According to r2SCAN, the (001) surface of NiPd2 (I4/mmm) (ending in Pd over Ni) has a Pd surface-atom displacement along the outward normal, referenced to the slab center of -0.02 angstrom. According to r2SCAN, the (111) surface of Ba2SnS3F2 (Pnma) (ending in half a plane of S over half a plane of S, half a plane of Sn, half a plane of S and Sn) has a S surface-atom displacement along the outward normal, referenced to the slab center of -0.15 angstrom. According to r2SCAN, the (001) surface of ThNi2Si2 (I4/mmm) (ending in half a plane of Th over Si) has a Th surface-atom displacement along the outward normal, referenced to the slab center of -0.35 angstrom. According to r2SCAN, the Hf2NbC3 (10-12) surface (P-3m1) (top layer Hf2NbC3, then Hf2NbC3) has a C surface-atom displacement along the outward normal, referenced to the slab center of 0.00 angstrom, a Hf surface-atom displacement along the outward normal, referenced to the slab center of -0.07 angstrom and a Nb surface-atom displacement along the outward normal, referenced to the slab center of -0.19 angstrom.